{"compound": "PuRu2Si2", "space_group": "Fmmm", "system": "biaxially strained by +3.6% in the (001) plane, cell otherwise fixed", "method": "PET-OMat-S (machine-learned potential)", "remark": "not the ground state", "energy relative to the unstrained cell [meV/atom]": 43.54, "mean in-plane stress, positive in tension [GPa]": 10.97}
{"compound": "Sc2STe2", "space_group": "R-3m", "system": "+1.6% biaxial strain in the (0001) plane", "method": "LDA", "remark": "doubtful: the gap is so narrow that the bands may be crossed or inverted", "calculated smallest direct gap [eV]": 0.813}